{"formula": "wz-Al0.83Sc0.17N with a cation-site La concentration of 12.5%", "case": "fully relaxed Al34Sc8La6N48 supercell, one special quasi-random structure", "xc": "LDA", "remark": "the same calculation in r2SCAN+rVV10 missed its lab check", "piezoelectric coupling coefficient kt^2 [%]": 14.6}
{"formula": "1T-HfS2", "case": "W_i defect", "xc": "r2SCAN+rVV10 with HSE06 band edges", "remark": "a lower state may be missing; spin-orbit coupling matters here, and is left out; less sure for a partly filled d or f shell", "(2+/3+) defect level above the top of the valence band [eV]": 0.81, "(2+/3+) defect level below the bottom of the conduction band [eV]": 1.05}
{"formula": "H3PO4-induced Hf–N bond rupture in the oxidized hafnium nitride surface model Hf(OH)3-NHHf(OH)3 under aqueous conditions", "case": "3 additional explicit waters, etchant concentration 1 mol/L, via initial coordination of the entering group to the metal", "xc": "r2SCAN-D4/SMD//B3LYP-D4", "remark": "this method missed its lab check; no saddle was found, so a constrained structure stands in for it; includes the metal's uptake of water; the metal may hold too few waters; forms with a further bridge, which can be much lower, were left out", "relative free energy of TS2 at 25 °C (Hf-N cleavage, separated reactants taken as zero) [kJ mol⁻¹]": -135.8}
{"formula": "the reaction COH* → CO* + H* on N/Ti-terminated TiN(100)", "xc": "r2SCAN+rVV10//rev-vdW-DF2", "remark": "the same calculation in rev-vdW-DF2 missed its lab check", "activation barrier relative to the adsorbed reactant [eV]": 0.86}
{"formula": "ZnEt2 adsorbed on bare AlN(10-10)", "case": "not dissociated, surface concentration 0.59E14 cm-2", "xc": "r2SCAN+rVV10", "remark": "at best metastable, as a reacted form is lower in r2SCAN+rVV10", "net charge of the adsorbed species by Bader partitioning [e]": -0.22, "vacuum energy level shift on adsorption [eV]": -0.31}
{"formula": "loss of one H atom from adsorbed CHNH to the Mo(110) surface, leaving CNH* and H*", "xc": "harmonic transition-state theory on optB88-vdW//rev-vdW-DF2", "remark": "the same calculation in rev-vdW-DF2 missed its lab check on barriers", "decadic logarithm of the forward rate coefficient in s⁻¹ at 200 °C": 2.3, "decadic logarithm of the forward rate coefficient in s⁻¹ at 300 °C": 4.2, "decadic logarithm of the forward rate coefficient in s⁻¹ at 400 °C": 5.6, "log10 of the reverse rate constant in s⁻¹ at 300 °C, per site at unit coverages": 3.0}
{"formula": "bare C54-TiSi2(001)", "case": "reaction [C6H6N]* + MoCl5 → Cl* + [C6H6N]MoCl4 at a full inhibitor layer of aniline (bound by aniline → C6H6N* + H*; 4.5 per nm²), 1.57 nm² cell", "xc": "r2SCAN+rVV10", "remark": "not checked against measurements; from a constrained structure, not a true saddle; the adsorbed precursor is ionized, so this holds only at about one per cell; the slab has a lower form", "barrier height measured from the adsorbed state [eV]": 1.66}
{"formula": "bare Cu(111)", "case": "(cyclopentadienyl)tris(dimethylamido)hafnium adsorbed on a full inhibitor layer of ethanethiol (bound by EtSH → C2H5S* + ½ H2; 6.1 per nm²), 1.48 nm² cell", "xc": "transition-state theory on optB88-vdW//r2SCAN+rVV10", "remark": "not checked against measurements; with estimated vibrations", "log10[k_des,mol (s⁻¹)] at 150 °C": 12.0}
{"formula": "Ni(dmap) adsorbed on Si-terminated NiSi2(111)", "case": "dmap: 1-dimethylamino-2-propoxide", "xc": "RPBE//rev-vdW-DF2", "remark": "the same calculation in rev-vdW-DF2 missed its lab check", "formation energy with Ni(s), CH4(g), H2O(g), NH3(g) and H2(g) as reference species [eV]": 4.48}
{"formula": "substitutional Cl at the O site in a-InGaZnO with In:Ga:Zn = 2:3:1", "case": "O site originally coordinated by Ga (1.83 Å) and two In (2.01, 2.33 Å), EF at the CBM, referenced to ½Cl2 and ½O2", "xc": "HISS", "remark": "a learned potential made the glass; not checked against measurements; one site in one model; the ion has left its site, so it's more like an interstitial near a neutral vacancy", "formation energy in charge state -1 [eV]": 2.43}
{"formula": "substitutional N at the O site in a-InGaZnO with In:Ga:Zn = 1:1:4", "case": "charge -1, as a nitride ion, with N bonded to Zn at 1.89 Å, Zn at 1.93 Å, Zn at 1.94 Å, Zn at 1.95 Å", "xc": "r2SCAN", "remark": "a learned potential made the glass; in a larger cell the conduction band may take its electrons", "highest harmonic frequency from a partial Hessian of the defect atoms only [cm-1]": 678, "net charge on that N (Bader partitioning) [e]": -1.51}
{"formula": "interstitial H in amorphous Ga2O3", "case": "180-atom sample no. 7", "xc": "r2SCAN + transition-state theory", "remark": "a learned potential made the glass; the activation energy is too high, to judge by measurements", "base-10 logarithm of the defect diffusivity in cm²/s at 100 °C in the +1 charge state": -17.0, "base-10 logarithm of the defect diffusivity in cm²/s at 200 °C in the +1 charge state": -13.9, "base-10 logarithm of the defect diffusivity in cm²/s at 300 °C in the +1 charge state": -11.9, "base-10 logarithm of the defect diffusivity in cm²/s at 400 °C in the +1 charge state": -10.4}
{"formula": "BiPd", "sg": "P6_3/mmc, #194", "xc": "r2SCAN with spin–orbit coupling + Boltzmann transport", "remark": "the same calculation in r2SCAN missed its lab check", "λa at 295 K, electron mean free path from (ρλ)_a/ρph,a [nm]": 8.73, "EMFP at 295 K, ∥ c (ρλ product / phonon-limited resistivity) [nm]": 8.39, "current-weighted electron MFP along a at 295 K [nm]": 9.39, "electron mean free path along [001], weighted by contribution to the current, at 295 K [nm]": 9.78}
{"formula": "Ir", "case": "Pt_Ir defect", "xc": "r2SCAN", "remark": "the same calculation in PBEsol missed its lab check", "principal value of the isotropic elastic dipole tensor, P (positive = expansive) [eV]": 2.4}
{"formula": "normal spinel Al2MgO4", "case": "Mo_Al defect", "xc": "HSE06", "photoluminescence linewidth at room temperature for recombination of a conduction-band electron with the defect in charge state +1 [eV]": 0.77}
{"formula": "anatase TiO2", "sg": "I41/amd", "case": "interstitial Si, with the pure elements as reservoirs", "xc": "HSE06", "remark": "a lower state may be missing; not checked against measurements", "formation energy with the Fermi level at midgap [eV]": -7.90, "stable charge state q at midgap EF [e]": 4, "formation energy (charge +4, Fermi level at VBM) [eV]": -15.27}
{"formula": "isolated neutral Be–Hf atom pair", "case": "lowest electronic state found, unrestricted calculation", "xc": "scalar-relativistic Hartree-Fock", "remark": "unlike r2SCAN's", "net unpaired electron count at an internuclear distance of 0.3 Å": 4, "net unpaired electron count at an internuclear distance of 0.35 Å": 2, "net unpaired electron count at an internuclear distance of 1.6 Å": 4, "net unpaired electron count at an internuclear distance of 1.8 Å": 2}
{"formula": "low-density non-crystalline InGaZnO4 (mass density 4.75 g/cm³)", "case": "O atom (neighbours Ga at 1.83 Å (which has 4 O), In at 2.08 Å (5 O), Zn at 2.29 Å (5 O); 3.76 Å from the defect) at an O vacancy holding one H (charge -1; as H on metal; the missing O was bonded to 3 In; nearest metals In at 2.0 Å, In at 2.6 Å, In at 2.9 Å, Zn at 3.1 Å and In at 3.6 Å)", "xc": "r2SCAN", "remark": "such values missed their lab check; a learned potential made the glass; metals trap two of the electrons, and in HSE06 such forms are almost never as stable as charge +1; the sign means little, as η is near 1", "¹⁷O quadrupole coupling C_Q (eQV_zz/h) [MHz]": -4.41, "asymmetry parameter η of the electric field gradient tensor": 0.95}
{"formula": "CaF2", "sg": "Fm-3m", "case": "interstitial Mg", "xc": "r2SCAN", "remark": "this charge state isn't settled", "Mg–F nearest-neighbour bond length for charge -2 [angstrom]": 2.05}
{"formula": "NiSi (MnP-type), (011) twin boundary, S on Ni site", "case": "solute coverage of one atom per 0.66 nm²", "xc": "PBEsol", "remark": "not checked against measurements", "E_seg at the most stable segregation site, relative to a substitutional site in bulk NiSi (negative if bound) [eV]": -0.25}
{"formula": "an isolated pair of neutral K and Sb atoms", "case": "lowest electronic state found, positive if the Sb end is positive", "xc": "scalar-relativistic r2SCAN", "μ(R = 0.25 Å) [D]": 2.64, "μ(R = 0.3 Å) [D]": 4.45, "μ(R = 0.35 Å) [D]": 2.36, "μ(R = 0.4 Å) [D]": -3.45, "μ(R = 0.45 Å) [D]": -3.66, "μ(R = 0.5 Å) [D]": -3.58}
{"formula": "amorphous HfO2 with 6.7 OH per nm²", "case": "2,2,6,6-tetramethyl-3,5-heptanedione (enol) adsorbed, 2.39 nm² cell", "xc": "r2SCAN+rVV10", "remark": "not checked against measurements; one patch of a glass that a learned potential made", "adsorption energy for molecular (undissociated) adsorption, negative if favorable [eV]": -1.70}
{"formula": "gas-phase dissociative ionization e⁻ + MoCp2Cl2 → MoCpCl2 + Cp⁺ + 2 e⁻", "xc": "ωB97M-V//ωB97X-D3(BJ)", "remark": "not checked against measurements", "reaction threshold energy from thermochemistry at 0 K [eV]": 10.86}
{"formula": "SiCl4 on clean amorphous Al2O3", "case": "coverage 0.90 per nm², reacted: split into SiCl2 (on O) and 2 × Cl (on Al), 2 Si-Cl bonds opened", "xc": "rev-vdW-DF2//r2SCAN+rVV10", "remark": "not checked against measurements; one small patch, and a learned potential made the glass; other products may be lower", "energy change on reactive adsorption of the gas-phase molecule (negative if exothermic) [eV]": -2.68}